Co2Ag5Al (space group P4mm) was studied in DFT (PBEsol), where its enthalpy of formation equals 0.1 eV atom⁻¹.
Within PBEsol+DMFT, the point defect Al_Ti in Ti2Ag (space group I4/mmm) (1 in 18) is found to have a largest persistent d-electron local moment in the paramagnet of 0.126 μB and a largest instantaneous d-electron local moment of 1.678 μB.